[G₀W₀@r2SCAN] Sc4In2O9 (P-3c1, no. 165): calculated band gap by G0W0 = 5.84 eV
[DFT (r2SCAN)] SrCa2(O2)3 (C2/c, no. 15): density = 3.62 g/cm³, energy above competing phases = 16 meV/atom, cohesive energy = 4.68 eV/atom
[derived from HSE06, and from the study of self-trapping (r2SCAN+rVV10, with the carrier's self-interaction removed), with any spin-orbit correction] Rb4NaVWO4F8 (Pmm2): calculated band gap, with any spin-orbit shift, less the depth of the self-trapped hole's level = 2.02 eV
[DFT (r2SCAN)] LiCa7Mg16F48 (P2): formation energy = -3.82 eV/atom
[DFT (r2SCAN)] ZrZnSb2 (Pmmn, no. 59), (001) surface: surface energy = 0.56 J/m2
[r2SCAN+rVV10] ordered Mg0.5Cd0.5Te (I-42d, no. 122): formation energy = -0.77 eV/atom
[DFT (PBEsol)] La3Sb2Se3 (P4/nmm, no. 129): volume = 27.3 Å³/atom
[r2SCAN+rVV10] KPtIn (P21/c, no. 14): bulk modulus = 18 GPa
[r2SCAN+D4] ordered Ta2Se0.5S0.5 (P4mm, no. 99): formation energy = -0.61 eV/atom
[hybrid DFT (HSE06)] MgBeSi2P4 (Pc, no. 7): calculated band gap = 2.30 eV
[HSE06+D3] (NH4)2CdW6(S2)6S2Cl12 (R-3): calculated band gap = 2.50 eV
[DFT (r2SCAN)] Mg11Zn4TiS16 (P1), (-112) surface: surface energy = 0.60 J/m2
[r2SCANh] Ag15InAl16Te8S24 (P1): net magnetic moment = 0.00 μB/atom
[DFT (r2SCAN)] Y6Pt7Cu (R-3, no. 148), (02-21) surface: surface energy = 1.28 J/m2
[r2SCAN+rVV10] ordered AgInSe0.5S1.5 (C2, no. 5): calculated band gap = 0.69 eV
[DFT (r2SCAN)] Si4O5(PO4)2 (P1, no. 1): formation energy = -2.73 eV/atom
[DFT (r2SCAN)] HfTaRu2 (Fm-3m, no. 225), (110) surface: work function = 4.50 eV
[rev-vdW-DF2] Bi2TeS2 (Pnma, no. 62): formation energy = -0.30 eV/atom
[DFT (r2SCAN)] Sn5Ge3O12 (R-3): density = 5.21 g/cm³, energy above competing phases = 34 meV/atom, cohesive energy = 4.74 eV/atom
[DFT (r2SCAN)] NiBe (Pm-3m, no. 221), hydrogen at an interstitial site (H_i) (remark: in a cell of 16 atoms): binding energy of one added H atom = -0.77 eV, volume that one added H atom takes up = 3.5 Å³
[r2SCAN+rVV10] GeOsSe (Pmn21, no. 31): calculated least direct gap = 0.89 eV
[hybrid DFT (HSE06)] LiCa7V4O12 (P3m1): density = 3.94 g/cm³, energy above competing phases = 53 meV/atom
[DFT (r2SCAN)] Ni6SnSb (P4/mmm, no. 123): bulk modulus = 188 GPa
[r2SCAN+rVV10] Li4Sn (C2/m, no. 12): volume = 17.8 Å³/atom